A Li–H defect pair (Li$_{Zn}$–H$_{i}$) in monoclinic InGaZnO$_4$ (space group P2/m, no. 10) (Ga and Zn ordered in rows, charge +1, spin 1/2, about C1 symmetry, nucleus: Li with 1 H at 1.82 Å and 5 O at 1.85 to 2.21 Å, part of the defect, 2.01 Å from the atom with the most spin) was studied in HSE06, where its isotropic HFCC of ⁷Li equals -3.15 MHz, its anisotropic ⁷Li hyperfine constant b (A∥ = a + 2b) equals 2.47 MHz, its e²qQ/h for ⁷Li equals -0.20 MHz, its EFG asymmetry parameter η equals 0.44, its Voronoi spin population of the atom equals -0.005 electrons and its spin-up minus spin-down p occupation in the atom's PAW sphere equals -0.001 electrons.